Computed values

a bilayer of MoSSe (Se-Mo-S from the bottom) on MoSSe (S-Mo-Se from the bottom) in AbA BcB stacking, sites lettered from the bottom, anions in capitals, doped by two symmetric gates, carriers at 300 K, atoms held fixed, steps are vacuum above minus below, each extrapolated to the plane midway between the outermost atoms / r2SCAN+rVV10 (remark: this method missed its lab check) / electrostatic potential step with 3×10¹³ holes per cm²: -16.2 mV / electrostatic potential step with 1×10¹³ holes per cm²: -26.8 mV / electrostatic potential step with 0.3×10¹³ holes per cm²: -32.9 mV / electrostatic potential step with no carriers: -36.2 mV / electrostatic potential step with 0.3×10¹³ electrons per cm²: -31.3 mV / electrostatic potential step with 1×10¹³ electrons per cm²: -23.3 mV
4-monolayer MoS2 film in the AbA/BcB/CaC/AbA configuration, planes listed from the bottom, A/B/C for anions, doped via symmetric top and back gates, Fermi-Dirac smearing of 300 K, coordinates frozen, lower vacuum potential subtracted from upper, both extrapolated to halfway between the outermost atoms / rev-vdW-DF2 (remark: the same calculation in r2SCAN+rVV10 missed its lab check) / electrostatic potential step with 3×10¹³ holes per cm²: -71.0 mV / electrostatic potential step with 1×10¹³ holes per cm²: -135.2 mV / electrostatic potential step with 0.3×10¹³ holes per cm²: -171.3 mV / electrostatic potential step with no carriers: -189.2 mV / electrostatic potential step with 0.3×10¹³ electrons per cm²: -163.3 mV / electrostatic potential step with 1×10¹³ electrons per cm²: -113.3 mV
a parallel bilayer of MoSe2 on WSe2 in AbA BcB stacking, sites lettered from the bottom, anions in capitals, strained to a common lattice, doped by two symmetric gates, carriers at 300 K, atoms held fixed, steps are vacuum above minus below, each extrapolated to the plane midway between the outermost atoms / rev-vdW-DF2 (remark: the same calculation in r2SCAN+rVV10 missed its lab check) / electrostatic potential step with 3×10¹³ holes per cm²: -120.9 mV / electrostatic potential step with 1×10¹³ holes per cm²: -102.9 mV / electrostatic potential step with 0.3×10¹³ holes per cm²: -96.9 mV / electrostatic potential step with no carriers: -94.2 mV / electrostatic potential step with 0.3×10¹³ electrons per cm²: -102.6 mV / electrostatic potential step with 1×10¹³ electrons per cm²: -119.8 mV
4-layer stack of BN in Ab Bc Ca Ab stacking, planes listed from the bottom, A/B/C for anions, doped via symmetric top and back gates, Fermi-Dirac smearing of 300 K, coordinates frozen, lower vacuum potential subtracted from upper, both extrapolated to halfway between the outermost atoms / r2SCAN+rVV10 (remark: this method missed its lab check) / electrostatic potential step with 3×10¹³ holes per cm²: 16.5 mV / electrostatic potential step with 1×10¹³ holes per cm²: 105.5 mV / electrostatic potential step with 0.3×10¹³ holes per cm²: 271.4 mV / electrostatic potential step with no carriers: 362.4 mV